r²SCAN+SOC run on orthorhombic MgHfZnGa intermetallic in Pmmm finished: formation energy = -0.30 eV atom⁻¹
PBEsol run on trigonal sodium tin arsenide NaSnAs in P3m1 finished: formation energy = -0.31 eV atom⁻¹
LAK run on CuSnPTe in R3m (remark: doubtful: it includes the strain energy of another functional's geometry) finished: formation energy = -0.11 eV atom⁻¹
LDA run on tetragonal RbBa2SbO in P4/mmm finished: formation energy = -1.63 eV atom⁻¹
r²SCAN+D3(BJ)-ATM run on triclinic Zn2SiGePAs3 in P1 finished: formation energy = -0.27 eV atom⁻¹
MACE-MPA-0 (machine-learned potential) run on AlB2-type CrB2 in P6/mmm finished: formation energy = -0.35 eV atom⁻¹ [measured: formation enthalpy = -130 kJ/mol (298 K)]
optB86b-vdW run on orthorhombic Pd5Mn intermetallic in Cmmm finished: formation energy = -0.14 eV atom⁻¹
r2SCAN run on tetragonal rubidium cesium calcium hydride RbCsCaH4 in I4mm finished: formation energy = -0.44 eV atom⁻¹
LDA run on monoclinic Ga3In2As4Sb in Cm (remark: doubtful: it includes the strain energy of another functional's geometry) finished: formation energy = -0.21 eV atom⁻¹
PET-OMAD-S+D3(BJ) (machine-learned potential) run on orthorhombic Ga2Al4Sb3As3 in Pmm2 finished: formation energy = -0.15 eV atom⁻¹
r2SCAN run on trigonal CoAg3C6As6 in P-31m finished: formation energy = 1.30 eV atom⁻¹
OFR2 run on orthorhombic Ru3Ir intermetallic in Pmm2 (remark: doubtful: it includes the strain energy of another functional's geometry) finished: formation energy = -0.05 eV atom⁻¹
r2SCAN run on Mg2Si2PSb3 in C2 finished: formation energy = -0.20 eV atom⁻¹
rev-vdW-DF2 run on Cu2InAlS2Se2 in P1 finished: formation energy = -0.63 eV atom⁻¹
RPA@r²SCAN run on trigonal tantalum niobium vanadium carbide TaNb2VC4 in P3m1 finished: formation energy = -0.13 eV atom⁻¹
LDA run on tetragonal NaGaGeSe4 in I-4 finished: formation energy = -0.55 eV atom⁻¹
HSE06 run on cubic IrPt3 intermetallic in Pm-3m (remark: doubtful: it includes the strain energy of another functional's geometry) finished: formation energy = 0.09 eV atom⁻¹
vdW-DF-cx run on orthorhombic Mg4HgSeTe4 in Imm2 finished: formation energy = -0.76 eV atom⁻¹
PBEsol run on tetragonal hafnium zirconium ruthenium nitride HfZr2RuN4 in I4/mmm finished: formation energy = -1.32 eV atom⁻¹
MS-PBEl run on monoclinic Lu3ScC2Cl4 in Pm (remark: doubtful: it includes the strain energy of another functional's geometry) finished: formation energy = -1.55 eV atom⁻¹
r2SCAN run on orthorhombic yttrium scandium aluminum nitride YSc4AlN6 in Pmmm finished: formation energy = -1.91 eV atom⁻¹
MACE-MPA-0 (machine-learned potential) run on tetragonal copper gallium scandium sulfide Cu2GaScS4 in I-42m finished: formation energy = -0.86 eV atom⁻¹
r2SCAN run on tetragonal mercury tin selenide HgSn4Se5 in I4/m (remark: doubtful: it includes the strain energy of another functional's geometry) finished: formation energy = -0.34 eV atom⁻¹
r²SCAN+rVV10 run on monoclinic cesium potassium silver carbide Cs2KAg3C6 in C2/m (remark: doubtful: it includes the strain energy of another functional's geometry) finished: formation energy = 0.33 eV atom⁻¹